BaCdSe2O6 in R-3 | LDA (remark: doubtful) | CBM effective mass 0.55 m_e
AcScTeO6 in P312 | PBEsol+D3(BJ) | CBM effective mass 0.53 m_e